formula, space group, case, functional, remark, surface formation energy [J/m²]
AuFr5Br4, No. 139, "(100) slab, 7.8 Å thick", HISS, doubtful: it includes the strain energy of another functional's geometry, 0.17
HfIr2Zn, Fm-3m, "(110) surface, 4.4 Å film", PET-OMat-S (machine-learned potential), -, 1.79
MnScGe, No. 129, "(001) slab, 13.4 Å thick", r2SCAN, doubtful: it includes the strain energy of another functional's geometry, 1.04
In3Ru, No. 136, "(100) slab, 7.0 Å thick", PBEsol, -, 1.50